DFT results

When ferromagnetic Ni(100) with one Ni atom at a depth of 3.4 Å replaced by Mg is calculated with rev-vdW-DF2, the height of the magnesium atom over the uppermost atoms of the pristine surface is -3.42 angstrom, the Mg off-centering distance is 0.03 angstrom, the closest magnesium–nickel contact distance is 2.50 angstrom, the Bader charge on Mg is 1.50 e, the shift in the total slab moment is -1.8 μ_B and the maximal displacement magnitude among host atoms is 0.09 angstrom.
We ran rev-vdW-DF2 on Mg in place of one Si atom 0.5 Å below the Si/Ti-terminated C54-TiSi2(131) surface (axes a < b < c) and found that its height of the magnesium atom over the uppermost atoms of the pristine surface is -0.11 angstrom, its Mg off-centering distance is 0.48 angstrom, its closest magnesium–silicon contact distance is 2.59 angstrom, its closest magnesium–titanium contact distance is 2.81 angstrom, its Bader charge on Mg is 1.40 e and its maximal displacement magnitude among host atoms is 0.32 angstrom.